First-principles data

## amorphous In-Zn mixed oxide with a molar In-to-Zn ratio of 1:3, In atom (with a share of the trapped electrons; neighbours O at 2.12, 2.14, 2.23 and 2.27 Å; nearest metal Zn at 2.65 Å; 2.04 Å from the defect) at an O vacancy holding one H (charge -1; as H on metal; the missing O was bonded to 1 In and 3 Zn; nearest metals Zn at 1.5 Å, Zn at 1.8 Å, In at 2.0 Å, Zn at 2.5 Å and Zn at 3.1 Å)
HSE06 ΔSCF on r²SCAN geometries results
remark: not checked against measurements; a learned potential made the glass; it may ionize in a larger cell; metals trap two of the electrons, and in HSE06 such forms are almost never as stable as charge +1; without the cell's charged background, about 0.2 eV higher per unit of positive charge
In 3d binding energy relative to the average for indium in the defect-free film: -0.12 eV

## free pair of neutral potassium and zirconium atoms, lowest-energy electronic solution found, vs. two non-interacting atoms
scalar-relativistic r²SCAN results
remark: not checked against measurements; r2SCAN's free Zr atom has a configuration that isn't the lowest in CCSD(T)
interaction potential at an internuclear distance of 1 Å: 133.4 eV
interaction potential at an internuclear distance of 1.1 Å: 89.69 eV
interaction potential at an internuclear distance of 1.2 Å: 61.23 eV
interaction potential at an internuclear distance of 1.3 Å: 42.16 eV
interaction potential at an internuclear distance of 1.4 Å: 29.16 eV
interaction potential at an internuclear distance of 1.5 Å: 20.10 eV

## InGaZnO$_4$ in a low-density amorphous state at 5.24 g/cm³, O atom (bonded to 1 In and 2 Ga; 2.80 Å from the defect) at an O vacancy holding two H (charge +2; as one H on metal and a hydroxyl; the missing O was bonded to 2 Ga and 1 Zn; nearest metals Ga at 1.9 Å, Ga at 1.9 Å, Zn at 2.6 Å, In at 3.6 Å and Ga at 3.8 Å)
r2SCAN results
remark: not checked against measurements; a learned potential made the glass; without the cell's charged background, about 0.2 eV higher per unit of positive charge; with the core hole its sign may differ
O 1s binding energy shift without final-state effects, relative to the O average in the defect-free film: 0.84 eV
initial-state contribution to the O 1s binding energy shift, referenced to the same atom with no defect present: 0.17 eV

## free pair of neutral arsenic and cesium atoms, lowest electronic state obtained, classical binary collision, repulsive part of the potential only, energy in the centre-of-mass frame
scalar-relativistic CCSD(T) results
remark: not checked against measurements
transport cross section at 100 eV: 5.28 Å²
transport cross section at 300 eV: 3.22 Å²

## amorphous HfO$_2$ surface with OH at an areal density of 6.7 nm⁻², C atom (bonded to 2 O and C, and to O of the surface) of intact adsorbed CF3COOH, adsorbate coverage of 0.84 per nm²
r²SCAN on r²SCAN+rVV10 geometries results
remark: one small patch, and a learned potential made the glass; at best metastable, as a reacted form is lower; a bond of the surface opens
ground-state Bader charge of C: 1.72 e
q$_{Bader}$(C) with the core hole (hole charge included): 0.52 e
ΔN$_{Bader}$ of the adsorbate (core-hole state minus ground state, overestimates charge transfer): 0.72

## layer of atomically adsorbed hydrogen on the Si termination of ZrSi$_2$(021) (axis convention c < a < b), surface cell area 0.92 nm²
harmonic free energies on optB88-vdW//rev-vdW-DF2 results
remark: not checked against measurements; rough, and ignores reactions
equilibrium adlayer density at 200 °C in 10 Pa H$_2$: 1.1 per nm²
equilibrium adlayer density at 300 °C in 10 Pa H$_2$: 0.0 per nm²
equilibrium adlayer density at 400 °C in 10 Pa H$_2$: 0.0 per nm²

## silanol-terminated SiO$_2$ (α-cristobalite, (101) face) with 4.9 single ≡Si–OH sites per nm², N atom (in C4H11N2, which has no bond to the surface; bonded to H and 2 C; donating an H bond to O; N-C 1.32 to 1.45 Å) of reacted N,N'-dimethylacetamidine (turned into C4H11N2 (with H from the slab, with no bond to the surface)), adsorbate coverage of 0.61 per nm²
r²SCAN ΔSCF on r²SCAN+rVV10 geometries results
remark: not checked against measurements; other products may be lower
core-level N 1s binding-energy shift (relative to N bonded to H and 2 C in gaseous HMe-amd): 1.20 eV
initial-state part of the N 1s shift (relative to N bonded to H and 2 C in gaseous HMe-amd): 2.02 eV
final-state (screening) part of the N 1s shift (relative to N bonded to H and 2 C in gaseous HMe-amd): -0.82 eV

## surface reaction CH$_2$CHCCH$_2$(ads) + O(ads) → CH$_2$CHCCH(ads) + OH(ads) on Ir(211)
harmonic transition-state theory on optB88-vdW//rev-vdW-DF2 results
remark: the same calculation in rev-vdW-DF2 missed its lab check on barriers; a much lower path may exist
common logarithm of the rate constant of the forward reaction in s⁻¹ per site, at 200 °C and unit coverages: -4.8
common logarithm of the rate constant of the forward reaction in s⁻¹ per site, at 300 °C and unit coverages: -1.7
common logarithm of the rate constant of the forward reaction in s⁻¹ per site, at 400 °C and unit coverages: 0.4
log10 of the reverse rate constant in s⁻¹ at 300 °C, per site at unit coverages: -2.4

## Sc-doped wurtzite GaN with Sc on 41.7% of cation sites, confined to alternate (0001) planes, no applied stress, Ga$_{28}$Sc$_{20}$N$_{48}$ supercell, polarization reversed uniformly by way of the layered hexagonal phase
LDA results
remark: not checked against measurements
transition-state energy for polarization switching, relative to the initial polar state: 133.3 meV per formula unit
ΔE(reversed − initial), same dopant site occupancy: 0.2 meV per formula unit

## Sc_Mo in the outermost atomic layer of Mo(110)
r²SCAN+rVV10 on rescaled rev-vdW-DF2 geometries results
remark: the same calculation in rev-vdW-DF2 missed its lab check on pure metals
ΔE$_{sub}$ (Sc from Sc(s), Mo to Mo(s)): -1.20 eV
energy of the impurity at this site relative to the same kind of site 4.4 Å deep (negative means more stable here): -1.06 eV

## amorphous multicomponent oxide with In, Ga and Zn cations in a mole ratio of 2:2:1, Ga atom (bonded to 4 O at 1.84 to 1.85 Å), defect-free, melt-quenched sample 4
HSE06 on r²SCAN geometries results
remark: such values missed their lab check; a learned potential made the glass
C_Q (e²qQ/h) of ⁷¹Ga: -13.3 MHz

## clean TiN(100), reaction [C5H7O2]* + Ru(C6H6)(chd) → [C5H7O2]Ru(C6H6)* + chd (Ru(C6H6)(chd) = (benzene)(1,3-cyclohexadiene)ruthenium) at a full inhibitor layer of acetylacetone (enol) (bound by Hacac → C5H7O2* + ½ H2; 3.4 per nm²), A = 1.78 nm², P = 10 Pa
transition-state theory on r²SCAN+rVV10 results
remark: not checked against measurements; from a constrained structure, not a true saddle; its electronic state is in doubt; the final products' energy is unknown; with estimated vibrations
log10 of the net rate per site in s⁻¹ at 150 °C, ignoring competing reactions: -58.3
log10 of the net rate per site in s⁻¹ at 250 °C, ignoring competing reactions: -47.4
log10 of the net rate per site in s⁻¹ at 350 °C, ignoring competing reactions: -39.9